DFT results

r2SCAN+rVV10 run on Rb5IBr4 (Immm, no. 71) finished: calculated direct gap Eg^dir = 4.44 eV, calculated band gap in the presence of spin-orbit coupling = 4.20 eV